GaAl₂ (#15), v_Al⁰ (site 2 of 2), 36-site supercell, μ_Ga at the Ga-rich limit by GGA-PBEsol => defect formation enthalpy ΔHf 0.4 eV
Si₃CGe₂ (#119), v_Ge⁰, 30-atom supercell, referenced to the pure elements by PET-MAD-S 1.6 (machine-learned potential) => defect formation enthalpy ΔHf 1.0 eV
GeSi₄ (#8), v_Ge⁰ (site 2 of 2), 30-site supercell, μ_Si at the Si-rich limit by GGA-PBE => defect formation enthalpy ΔHf 3.7 eV
TiVCo2Si2 (Pmn21), neutral Ti-on-V antisite, 24-atom cell, from the pure elements by PW91 (remark: doubtful: it includes the strain energy of another functional's geometry) => defect formation enthalpy ΔHf -0.7 eV
ruthenium tribromide (#193), Ruᵢ⁰, in-plane strain: +1.2% biaxial, plane: (0001), cell size: 24 atoms, μ_Br at the Br-rich limit by PET-OMat-S (machine-learned potential) (remark: doubtful: it includes the strain energy of another functional's geometry) => defect formation enthalpy ΔHf 3.9 eV
Ta₃NbO₁₀ (#6), v_O⁰ (site 8 of 10), 28-atom supercell, referenced to the pure elements by WC (remark: doubtful: it includes the strain energy of another functional's geometry) => defect formation enthalpy ΔHf 6.2 eV
δ-hafnium(III) nitride, Cᵢ⁰, 32-site supercell, μ_Hf at the Hf-rich limit by GGA-PBE (remark: doubtful) => defect formation enthalpy ΔHf 4.2 eV
PtCuAl₄ (#123), Hᵢ⁰, 24-atom supercell, referenced to the pure elements by GGA-PBEsol => defect formation enthalpy ΔHf 0.3 eV
sinoite (disilicon dinitride oxide), v_N⁰, 30-atom supercell, referenced to the pure elements by BLYP+D3(BJ) (remark: doubtful: it includes the strain energy of another functional's geometry) => defect formation enthalpy ΔHf 5.8 eV
trigermanium tetranitride (#159), Cuᵢ⁰, 28-site supercell, μ_N at the N-rich limit by PBE+D3 => defect formation enthalpy ΔHf 2.7 eV
lead monotelluride (#139), v_Pb⁰, in-plane strain: +1% biaxial, plane: (001), cell size: 32 atoms, μ_Pb at the Pb-rich limit by GGA-PBEsol (remark: doubtful) => defect formation enthalpy ΔHf 2.2 eV
Fe₂CoAl (#123), v_Fe⁰, 32-atom supercell, referenced to the pure elements by SevenNet-0 (machine-learned potential) => defect formation enthalpy ΔHf 1.3 eV
Li₄Sr (#194), Hᵢ⁰, 30-site supercell, μ_Li at the Li-rich limit by AM05 (remark: doubtful: it includes the strain energy of another functional's geometry) => defect formation enthalpy ΔHf -0.6 eV
Ga₄Al₂N₃P₃ (#156), P_N⁰ (site 1 of 3), 36-atom supercell, referenced to the pure elements by GGA-PBE => defect formation enthalpy ΔHf 0.2 eV
AlB₂N₃ (#8), v_N⁰ (next to 2 B), 30-atom supercell, referenced to the pure elements by rSCAN (remark: doubtful: it includes the strain energy of another functional's geometry) => defect formation enthalpy ΔHf 5.8 eV
antimony selenide iodide (#62), Iᵢ⁰, 24-atom supercell, referenced to the pure elements by PBE+D3(BJ) => defect formation enthalpy ΔHf 2.2 eV
MgZnO₂ (#156), v_O⁰ (next to 3 Mg and 1 Zn), 36-atom supercell, referenced to the pure elements by MACE-MPA-0 (machine-learned potential) => defect formation enthalpy ΔHf 5.9 eV
CuAu-I ordered InGaAs2 (P-4m2), neutral In vacancy, 32-atom cell, from the pure elements by GGA-PBEsol (remark: doubtful) => defect formation enthalpy ΔHf 3.1 eV
Te₁₁Se (#1), Oᵢ⁰, 36-site supercell, μ_Te at the Te-rich limit by PBE+D4 (remark: doubtful: it includes the strain energy of another functional's geometry) => defect formation enthalpy ΔHf 0.0 eV
Ti₃CoNi₄Si₄ (#6), v_Ni⁰ (site 3 of 4), 24-atom supercell, referenced to the pure elements by GGA-PBEsol => defect formation enthalpy ΔHf 1.8 eV
CdHg3Se4 (P-42m), neutral Cd vacancy, under -0.5% of biaxial strain in the (001) plane, 32-atom cell, from the pure elements by r²SCAN (remark: doubtful: it includes the strain energy of another functional's geometry) => defect formation enthalpy ΔHf 2.8 eV
Hf2Zr3N5 (C2/m), neutral N vacancy (site 3 of 3), 30-atom cell, from the pure elements by DFT-LDA (remark: doubtful: it includes the strain energy of another functional's geometry) => defect formation enthalpy ΔHf 4.0 eV
SiO2 (C2), neutral O vacancy (site 4 of 5), 24-atom cell, O-rich by r²SCAN (remark: doubtful: it includes the strain energy of another functional's geometry) => defect formation enthalpy ΔHf 6.1 eV
Heusler MnNi₂In, v_Mn⁰, 32-atom supercell, referenced to the pure elements by PET-OMat-S (machine-learned potential) => defect formation enthalpy ΔHf 1.5 eV